Simulation summary

Q: What does DD-PBE0 on HSE06 geometries give for Ir(Zr) in monoclinic zirconia (charge -2, spin 1/2, about C1 symmetry, nucleus: Zr with 7 O at 2.05 to 2.22 Å, 3.58 Å from the atom with the most spin) (remark: hardly checked against measurements for such a metal; this charge is never the stable one; the isotropic part lacks core polarization)?
A: The ⁹¹Zr anisotropic hyperfine coupling constant b (A∥ = a + 2b) is -0.85 MHz.